At the r2SCAN level, Ti4VGe3 (I4/mcm, #140) shows a ρ of 6.20 g cm⁻³, a formation energy with respect to competing phases of 20 meV atom⁻¹, an E_coh per atom of 5.08 eV/atom and a DOS at EF of 0.54 per eV per atom.

According to PBE0, X1-lanthanum oxyorthosilicate has a cell volume per atom of 14.7 Å^3/atom.

At the r2SCAN level, Cu2ZnGeTeS3 (P1, #1) shows an εs of 12.2.

According to r2SCAN, RbThF5 (P21/c) has a ΔEf of -4.11 eV/atom.

At the r2SCAN level, titanium aluminum carbide 312 MAX phase shows a r2SCAN resistivity of a square wire of width 8 nm at room temperature of 23.9 μΩ-cm.

At the r2SCAN level, Mg2Cd3Se5 (Cmc21, #36) (temperature: 300) shows a lattice thermal conductivity along the c axis at room temperature (BTE, r2SCAN) of 4.49 W/(m·K).

According to r2SCAN, SrTi(BO3)2 (R-3, #148) has a r2SCAN-BTE phonon thermal conductivity at room temperature, maximised over all directions of 6.58 W/(m·K).

According to phonons at Γ and the response to a field (r²SCAN), Ag2BeSiTe4 (I-42m, #121) has a zero-frequency dielectric constant ε(0) given to AMSET of 11.6 and a polar phonon effective energy ħω_eff of 24 meV.

According to r2SCAN, Ti4V3 (R-3m, #166) has a root-mean-square Fermi speed ⟨v_F²⟩^(1/2) of 2.13 10⁵ m/s, an a-axis plasma frequency of 2.83 eV, a plasma energy along the b direction of 2.83 eV and an unscreened plasma frequency along c of 2.40 eV.

According to r²SCAN, without spin-orbit coupling, at 300 K, B20 RuGe has an electron density-of-states effective mass of 18.41 m_0 and a hole density-of-states effective mass of 5.79 m_0.

At the linear response in r²SCAN level, Pt2CuIn (P4/mmm, #123) shows a λe-ph of 0.16.

At the r²SCAN+rVV10, with independent particles level, MgCuIn2 (Cmcm) shows an extinction coefficient κ of the film at a wavelength of 365 nm of 3.84 and a real part of the film's complex refractive index at 365 nm of 1.07.

At the strained cells' stresses (r²SCAN+rVV10) level, BaSr3Bi2O (I4mm, #107) (temperature: 600, bands: hse06, carriers: electrons, doping: 19) shows a longitudinal elastic constant supplied to AMSET of 72 GPa.

At the r²SCAN+rVV10, harmonic level, Al2Sn4O10(O2) (P-1, #2) shows a r2SCAN wavenumber of the lowest Γ-point optical phonon (negative when imaginary) of 76 cm^-1, a highest Γ-point phonon frequency without LO-TO splitting (r2SCAN) of 876 cm^-1, a lowest r2SCAN phonon frequency at zone-boundary points q = G/2 (negative if imaginary) of 18 cm^-1, a max. imag. phonon freq. (r2SCAN, listed as negative, 0 if none) of 0 cm^-1, a highest lattice vibrational frequency from the r2SCAN meta-GGA of 879 cm^-1 and an average phonon frequency ⟨ω⟩ calculated with r2SCAN of 405 cm^-1.

According to G₀W₀@r²SCAN, with spin-orbit coupling where it matters, averaged at 300 K, over all directions, wurtzite-derived zinc silicon nitride has a direction-averaged hole mass from G0W0 of 1.22 m_0.

According to PBEsol, PtCuGa4 (P4/mmm, #123) has a shear modulus of 31 GPa and a Young's modulus of 85 GPa.